Q: What does DD-PBE0 on HSE06 geometries give for $\mathrm{S_{O}}$–$\mathrm{Si_{Hf}}$ in monoclinic HfO$_{2}$ (charge +1, spin 1/2, on the O site with 4 Hf at a mean 2.20 Å, about C1 symmetry, nucleus: Hf with 6 O at 1.99 to 2.22 Å and 1 S at 2.57 Å, 2.57 Å from the atom with the most spin) (remark: this charge is never the stable one)?
A: The net spin within the atom's Voronoi cell is 0.018 electrons.

Q: What does RPBE ΔSCF on r²SCAN+rVV10 geometries give for an F atom (in F4W; bonded to W; one of 4 alike) of the adsorbed product of the step WF5* → WF4* + F* (earlier: WF6 dissociates at its bond to F) on clean (111) surface of rhodium (surface coverage 1.01 nm⁻²) (remark: its lab check passed, but had no case like this; the product may have lower forms)?
A: The BE(F 1s) relative to the Fermi edge with single-line experimental calibration is 684.55 eV.

Task: estimate the transition-state theory with Eckart tunneling on ωB97M-V//ωB97X-D3(BJ) result for WOF$_{4}$ + CH$_{3}$CH$_{2}$OH → WO(CH$_{3}$CH$_{2}$O)F$_{3}$ + HF (gas-phase protonolysis) (remark: this method missed its lab check on rates; overstated, as the saddle lies below the reactants).
Answer: log10 of the per-collision reaction probability at 100 °C in the high-pressure limit -4.7, log10 of the per-collision reaction probability at 200 °C in the high-pressure limit -4.8, log10 of the per-collision reaction probability at 300 °C in the high-pressure limit -4.9 and log10 of the per-collision reaction probability at 400 °C in the high-pressure limit -4.9

Q: What does ωB97M-V/C-PCM//B3LYP-D4 give for the aqueous cleavage of the Ga-O bond of GaF2(H2O)-OGa(OH)2(H2O) (a cluster model of Ga2O3) by H2O2 (keeping its O-O bond) (3 further explicit waters, etchant at 1 mol/L, a path on which the metal first binds the new group) (remark: this method missed its lab check; the change with temperature is unreliable; the metal has fewer neighbors than in many solids, so may react far more easily than its film; the metal may hold too few waters; ωB97M-V's barriers on metals are below measured ones; forms with a further bridge, which can be much lower, were left out)?
A: The base-10 logarithm of the per-bond Eyring rate in s⁻¹ at 80 °C and an etchant concentration of 1 mol L⁻¹ is 6.4.

Q: What does PBE0-D3(BJ) on r²SCAN+rVV10 geometries give for one Kr atom in amorphous Ta2O5 (at one cell's lowest site, centred 2.34 Å from the nearest atom of the undisturbed glass, closest contact Kr to O 2.70 Å) (remark: not checked against measurements; a learned potential made the glass)?
A: The dissolution energy (referenced to the free gas, negative if favorable) is 1.11 eV.

Q: What does r²SCAN + T-matrix and Boltzmann transport give for the point defect $\mathrm{I_{Ge}}$ in Ge (1E20 defects/cc, defect charge +1, free-carrier scattering off) (remark: this method missed its lab check on dopants that give free carriers; rough, as its electronic state depends on the k-points; sensitive to a small gap between the defect's levels)?
A: The average phonon-defect relaxation rate 1/τ at 0.5 THz, mass mismatch only is 0.0063 ns⁻¹, the average phonon-defect relaxation rate 1/τ at 1 THz, mass mismatch only is 0.13 ns⁻¹, the average phonon-defect relaxation rate 1/τ at 1.5 THz, mass mismatch only is 1.2 ns⁻¹, the average phonon-defect relaxation rate 1/τ at 2 THz, mass mismatch only is 12 ns⁻¹, the average phonon-defect relaxation rate 1/τ at 3 THz, mass mismatch only is 10 ns⁻¹ and the average phonon-defect relaxation rate 1/τ at 4 THz, mass mismatch only is 3.6 ns⁻¹.

Q: What does DD-PBE0 on HSE06 geometries give for Ca on Ga's site next to a vacancy of O in β-Ga2O3 in C2/m (charge 0, spin 1/2, on the O site with 3 Ga at a mean 1.91 Å and the Ga site with 6 O at a mean 2.00 Å, about C1 symmetry, nucleus: O with 3 Ga at 1.86 to 1.92 Å, 3.5 Å from the atom with the most spin) (remark: this charge is never the stable one)?
A: The isotropic ¹⁷O HFCC is -17.0 MHz, the A$_{dip}$(¹⁷O) (A∥ = A$_{iso}$ + 2A_dip) is -2.09 MHz, the quadrupolar coupling constant χ of oxygen-17 is 7.04 MHz and the net spin within the atom's Voronoi cell is 0.020 electrons.

Task: estimate the BEEF-vdW on rescaled rev-vdW-DF2 geometries result for inward diffusion of Cl at the Si-terminated TaSi2(10-12) surface (1.0 Cl atoms/nm², from its most stable site on the surface to that up to 2.15 Å deep) (remark: not checked against measurements; a host atom moved far off its site; the saddle leads to a state with a displaced host atom).
Answer: effective barrier for the overall process, ZPE not included 7.07 eV

Q: What does transition-state theory on RPBE//r²SCAN+rVV10 give for the reaction GaCl2* → GaCl* + Cl* (decomposition of an adsorbed fragment; the group's Cl moves to a surface Al atom that is three or more bonds from its site, and its Ga atom bonds to a surface N atom that is two bonds from its site) at two bonded surface atoms (Al-H and N-GaCl2) on otherwise clean AlN(10-10) (1.23 nm² cell) (remark: r2SCAN+rVV10 missed its lab check on barriers; the surface rearranged as it relaxed)?
A: The common logarithm of the rate constant in s⁻¹ for passing over the barrier from the start of the reaction path at 1100 °C is 12.3, the common logarithm of the rate constant in s⁻¹ for passing over the barrier from the start of the reaction path at 1350 °C is 12.3 and the common logarithm of the rate constant in s⁻¹ for passing over the barrier from the start of the reaction path at 1600 °C is 12.4.

Task: estimate the optB86b-vdW on r²SCAN geometries result for Bi migration by the vacancy mechanism in NiAl in Pm-3m (on Al's site, paired with a vacancy of Al) (remark: not checked against measurements; an upper bound; activation energies built on it missed their lab check).
Answer: migration energy for three-dimensional diffusion 2.28 eV and energy of the highest solute–vacancy exchange transition state above the lowest-energy solute–vacancy pair 1.09 eV

Q: What does HSE06 give for an Al vacancy near the interface of SiO$_{2}$ on polar Al$_{0.25}$Ga$_{0.75}$N surfaces (3.1 Å into the Al$_{0.25}$Ga$_{0.75}$N from interface 1, the metal face, (0001), of Al$_{0.25}$Ga$_{0.75}$N against SiO$_{2}$, site bonded to 4 N) (remark: one site in one model; the defect moves or rebonds away from this site; not converged with the cell's size; an unsure charge correction; this method missed its lab check)?
A: The effective Hubbard correlation energy U of the defect at charge +3 is 0.96 eV.

Task: estimate the optB88-vdW//rev-vdW-DF2 result for the OC(O)CHC(O)O* + O* → OC(O)CC(O)O* + OH* step on the (111) surface of Pt (remark: not checked against measurements).
Answer: reaction energy with each species adsorbed separately 0.14 eV